First-principles data

Compound  Symmetry  Method  Calculated E_gap [eV]
Rb2TiP2  Ibam  optB86b-vdW  0.45
NaCaIrH6  F-43m  r2SCAN  3.83
Ca7Ce8Re8AgH48  F-43m  r2SCAN  0.00
CaNb2N4  Pnma  r2SCAN  1.55